crystal, space group, system, functional, remark, calculated bandgap [eV]
CaYIr2Ga, Imm2, -, r2SCAN, -, 0.0
ScTi3Ag4, I4mm, on the lattice of Zr3ScAg4, HSE12, -, 0.0
Ca1 S3 Sn2 Sr1 Te1, "Pm, no. 6", -, HSE06, "doubtful: the cells may differ in a second way, such as a distortion that only some of them made, so their differences needn't come from the stated change", 1.5
Bi1 In2 Pd1 Sn1, "P3m1, no. 156", -, HSE06, -, 0.0
magnesium aluminate spinel, "Fd-3m, no. 227", "+1.6% strain along the [110] axis, no transverse cell relaxation", HSE06, -, 7.0
Mg4SSe3, Pm-3m, at 12 GPa, LDA, -, 2.1
Al1 C1 Gd3, "Pm-3m, no. 221", (001)-plane biaxial strain: -2.4%, optB88-vdW+U+SOC, -, 0.0
Br1 I5 K1 Na2 Y1, "P1, no. 1", constrained to the Na2YAgI5Br lattice, revM06, -, 6.1
Ge1 Ni1 Pt1, "F-43m, no. 216", -, LDA, -, 0.0
Mo1 O6 W1, "R3m, no. 160", "+2% strain along the [0001] axis, no transverse cell relaxation", HSE06, -, 3.6
Ag1 In2 Sn2, "P3m1, no. 156", -, r2SCAN, -, 0.0
As1 Ba3 H3 Mg3 Sb2, "R3, no. 146", -, HSE06, -, 2.3
GeH, P-3m1, on the lattice of SiH, TASK, -, 2.5
Cd1 O6 Sn1 Te1, "P312, no. 149", -, r2SCAN, -, 2.2
Cd4 S2 Se3 Zn1, "R3m, no. 160", -, DSH+SOC, -, 1.8
1T-vanadium diselenide, -, "[1-100], [11-20] shear strain component = +3%", PBEsol+DMFT, -, 0.0